HSE predicts that Mo on Si's site in 4H-SiC (P63mc) (4H polytype, charge -1, spin 3/2, on the quasi-cubic site of Si, about Cs symmetry, nucleus: Si with 4 C at 1.84 to 1.90 Å, 3.09 Å from the atom with the most spin, mean of 2 alike) (remark: the isotropic part lacks core polarization) has a smallest-magnitude principal value of the ²⁹Si hyperfine tensor of -20.2 MHz, a middle principal silicon-29 HFC value by magnitude of -21.4 MHz and a largest-magnitude principal value of the ²⁹Si hyperfine tensor of -23.1 MHz.